## mercury vanadium chloride HgVCl₃ in P1̄, no. 2
HSE06 results
calculated E_gap: 0.0 eV

## ammonium hexachloroplatinate(IV) in Fm3̄m, no. 225
HSE06 results
calculated E_gap: 3.0 eV

## C₇H₈S in P2₁/c, no. 14
HSE06 results
calculated E_gap: 4.7 eV

## barium aluminum telluride BaAl₄Te₇ in Pc, no. 7
HSE06 results
calculated E_gap: 2.4 eV

## ScPS4 in P-1
HSE06 results
calculated E_gap: 2.7 eV

## intermetallic Ti₂Co₂Sn in R3̄m, no. 166
r2SCAN results
calculated E_gap: 0.0 eV

## FeSc2PuO8 in Cmmm
HSE06 results
calculated E_gap: 2.5 eV

## barium iridium oxide Ba₅Ir₂O₁₀ in C222₁, no. 20
HSE06 results
calculated E_gap: 1.3 eV

## Tl2BaPaF8 in I-4m2
HSE06 results
calculated E_gap: 2.8 eV

## sodium calcium technetium oxide Na₃Ca₂TcO₆ in C2/m, no. 12
r2SCAN results
calculated E_gap: 0.4 eV

## Tl2SrHgBr6 in R3
HSE06 results
calculated E_gap: 3.2 eV

## manganese platinum oxide MnPtO₄ in Cmmm, no. 65
HSE06 results
calculated E_gap: 0.2 eV

## intermetallic Au₅Al₂ in C2/c, no. 15
r2SCAN results
calculated E_gap: 0.0 eV
experiment: Au5Al2 (orthorhombic): band gap 0 eV (metallic, no gap)

## Ba3AsOCl in P21/m
HSE06 results
calculated E_gap: 2.1 eV

## Ba₂HfP₂N₆ in R3̄m, no. 166
r2SCAN results
calculated E_gap: 1.6 eV

## Lu3Ru2Cu in P4/mmm
r2SCAN results
calculated E_gap: 0.0 eV

## strontium bismuth gallium oxide SrBiGaO₅ in C2/c, no. 15
GW (G0W0@r2SCAN) results
calculated E_gap: 2.8 eV

## intermetallic CrNi₄Ru in C2/m, no. 12
r2SCAN results
calculated E_gap: 0.0 eV

## sodium neptunium oxide Na₃Np₄O₁₂ in C2/c, no. 15
HSE06 results
calculated E_gap: 2.8 eV

## yttrium iridium sulfide Y₇IrS₅ in Cmc2₁, no. 36
HSE06 results
calculated E_gap: 0.0 eV

## manganese(II) orthovanadate in I4̄, no. 82
HSE06 results
calculated E_gap: 2.9 eV

## silver mercury bromide AgHgBr₄ in C2/m, no. 12
r2SCAN+rVV10 results
calculated E_gap: 0.0 eV

## barium iron indium oxide Ba₂FeInO₆ in P4/mmm, no. 123
r2SCAN+U results
calculated E_gap: 0.0 eV

## K2CaHgCl6 in R3
HSE06 results
calculated E_gap: 4.2 eV

## C₁₂H₁₂N₂O₂ in P2₁/c, no. 14
HSE06 results
calculated E_gap: 4.7 eV

## rubidium sodium palladium antimonide RbNaPdSb₂ in Cmcm, no. 63
r2SCAN+rVV10 results
calculated E_gap: 0.0 eV

## titanium nickel carbide Ti₇NiC₅ in Cmcm, no. 63
r2SCAN results
calculated E_gap: 0.0 eV

## intermetallic CaCu₆Sn₂ in P4/mmm, no. 123
HSE06 results
calculated E_gap: 0.0 eV

## bismuth mercury nitride BiHgN in C2/m, no. 12
HSE06 results
calculated E_gap: 0.0 eV

## sodium holmium scandium selenide Na₃Ho₂ScSe₆ in C2/m, no. 12
HSE06 results
remark: 4f levels left out
calculated E_gap: 2.5 eV

## nickel(II) pyrovanadate in C2/m, no. 12
HSE06 results
calculated E_gap: 3.2 eV

## KUO(PO₄) in C2/c, no. 15
HSE06 results
calculated E_gap: 3.5 eV